Ti8MoC6Sb2 (space group Cm), interstitial He / r2SCAN / binding energy Eb of one inserted He atom -0.41 eV / relaxation volume of one He interstitial -0.9 Å3 / change in total magnetic moment of the cell on adding one He atom 0.00 Bohr magnetons